Computed values

With DFT-PBEsol, we obtain for the (001) surface of Pt2Pd5 [C2/m] (12.2 Å film) a surface energy of 2.05 J/m2.
With DFT-HSE06, we obtain for the Ga2In3P4Sb(11-20) surface [R3m, #160] (t_film = 8.2 Å) an ionization energy of 5.40 eV.
Calculations on the (110) surface of Ta3Nb4Rh [P4/mmm] (9.2 Å film) with DFT-r2SCAN yield a density of states within about 0.2 eV of the Fermi level of 1.120 states/eV per atom.
Calculations on a neutral N-on-As antisite (next to 3 Al and 1 In) in InAl2N2As [Cm] (36-atom cell, from the pure elements) with vdW-DF2 (remark: doubtful: it includes the strain energy of another functional's geometry) yield a defect formation energy of -3.41 eV.
Calculations on InCuZr [F-43m, #216] with DFT-PBEsol yield a reflectance at 589 nm of 51.88 %, a refractive index at 589 nm of 4.080 and an extinction coefficient at 589 nm of 2.847.
Calculations on Ca2ZnNAs [P21/m] with DFT-PBEsol yield a calculated smallest direct gap of 0.903 eV.
With DFT-PBEsol, we obtain for a Ge-for-Sb substitution in Rh5Sr2Sb4 [Fmmm, #69] (1 in every 12 substituted) a substitution energy of -0.42 eV.
With r2SCAN+SOC, we obtain for Ga2In2S5Se [C2, #5] a calculated smallest direct gap of 0.634 eV.
With PET-OMAD-S (machine-learned potential), we obtain for Ta2Na2SeS3 [P3m1, #156] a volume of 18.0 Å³/atom.
Calculations on a neutral Na vacancy in Na2SrO2 [P-3m1] (45-atom cell, from the pure elements) with optPBE-vdW (remark: doubtful: it includes the strain energy of another functional's geometry) yield a defect formation energy of 2.35 eV.
With DFT-r2SCAN, we obtain for a Cu-for-In substitution in wolframite indium niobate (25% Cu doping) a net spin moment of the cell of 2 μB and a largest spin moment on one atom of 1.022 μB.
Calculations on A15 Mo3Ge with DFT-r2SCAN yield a density of states within about 0.4 eV of the Fermi level of 0.480 states/eV per atom.
Calculations on MgZnO2 [P-6m2] with DFT-r2SCAN yield a volume of 11.2 Å³/atom.
With DFT-r2SCAN, we obtain for a (11-20) film of ScVB4 (about 8 Å thick, with Y for the outermost Sc) a density of states within about 0.2 eV of the Fermi level of 0.275 states/eV per atom.
Calculations on an As-for-S substitution in TiAg2MgS4 [I-4, #82] (1 in every 16 substituted) with DFT-PBEsol yield a net spin moment of the cell of 0.997 μB and a largest spin moment on one atom of 0.226 μB.
Calculations on an atomically thin sheet of Bi2Sb2STe5 [P2/m, #10] (layer count 1) with HSE06+D3 yield a mean electron mass of 0.11 m_e.
Calculations on an atomically thin sheet of NiCo3O8 [R-3m, #166] (number of layers: 2) with r2SCAN+rVV10 yield a calculated band gap of 0.00 eV.
With DFT-r2SCAN, we obtain for a Bi-for-Pt substitution (next to 6 Te) in Pt2Te3 [C2/m, #12] (1 in every 12 substituted) a lattice constant a of 6.992 Å, a lattice constant b of 4.037 Å, a lattice constant c of 18.70 Å, a mean distance from the doped site to its 6 nearest neighbours of 3.032 Å and a change in volume per atom of 5.342 %.
Calculations on the Au4PtY5(101) surface [P4/mmm, #123] (t_film = 10.4 Å) with HSE12s (remark: doubtful: it includes the strain energy of another functional's geometry) yield a surface energy of 1.27 J/m2.
With DFT (LDA), we obtain for plutonium trihydride (PuH3) [P63/mmc, #194] a density of states within about 0.4 eV of the Fermi level of 1.392 states/eV per atom, a spin polarisation near the Fermi level of 95.60 % and a largest spin moment on one atom of 3.881 μB.
With rMS-RPBEl, we obtain for the (110) surface of YTaO4 [I41md] (12.2 Å film) an electron affinity of 2.97 eV.
Calculations on a sheet of Nb3S4 [P-3m1] (2 layers) with vdW-DF3-opt2 yield a density of states within about 0.2 eV of the Fermi level of 0.302 states/eV per atom.
Calculations on the SnCa2Se4(010) surface [Pbam, #55] (t_film = 5.8 Å) with HSEsol yield a calculated band gap of 1.73 eV.
With DFT-PBEsol, we obtain for a neutral La monovacancy (next to 2 Bi, 1 Co, 4 La and 3 Sn) in BiSnCoLa4 [P21/m, #11] (28-atom cell, chemical potentials of the pure elements) (remark: doubtful: it relaxed to a cell whose proportions differ from the given one's by over 8%) a defect formation energy of 3.01 eV.
With PBEsol+DMFT, we obtain for the PdTiZr(110) surface [I4mm, #107] (t_film = 11.2 Å) a calculated band gap of 0.00 eV.
With DFT-r2SCAN, we obtain for the ordered W0.625Mo0.375(110) surface [P4/mmm, #123] (t_film = 6.7 Å) (remark: doubtful) a density of states within about 0.2 eV of the Fermi level of 0.858 states/eV per atom.
Calculations on MnYCsBr6 [P312, #149] with DFT-PBEsol (remark: without LO-TO splitting) yield a top optical phonon of 213 cm-1.
With DFT-r2SCAN, we obtain for the Al3Ag4(001) surface [C2/m, #12] (t_film = 13.0 Å) a density of states within about 0.2 eV of the Fermi level of 0.295 states/eV per atom.
Calculations on the Cr7V(100) surface [I4/mmm, #139] (t_film = 8.0 Å) with DFT-HSE06 yield a density of states within about 0.2 eV of the Fermi level of 0.618 states/eV per atom.
With DFT-r2SCAN, we obtain for the HfGeN2O(010) surface [Cc, #9] (t_film = 6.2 Å) (remark: doubtful: the cells may differ in a second way, such as a distortion that only some of them made, so their differences needn't come from the stated change) a surface energy of 1.32 J/m2.
With PET-OMat-S (machine-learned potential), we obtain for CoTiGe [P63mc, #186] an elastic constant C44 of 60.38 GPa, a Poisson's ratio (Hill average) of 0.321, a longitudinal speed of sound in a polycrystal of 5.587 km/s, a transverse speed of sound in a polycrystal of 2.871 km/s and an elastic Debye temperature of 396.2 K.
With DFT-HSE06, we obtain for a Na-for-Rb substitution (8-fold site) in CdRb4Cl6 [R-3c, #167] (1 in every 16 substituted) a substitution energy of 0.76 eV.